First-principles data

Formula & Symmetry & System & Method & E$_{surf}$ [J/m²] \\
\hline
CsSn2Br5 & I4/mcm & (111) surface & r2SCAN+rVV10 & 0.25 \\
Zr2Fe2GeSi & Pmma & (001) surface & DFT-r2SCAN & 1.88 \\
Pd3Cu2Au4Sn & R-3m & (0001) surface & r2SCAN+rVV10 & 1.46 \\
As3 Cu2 Y1 Zr1 & R3m & (01$\bar{1}$5)-oriented surface & DFT-r2SCAN & 0.65 \\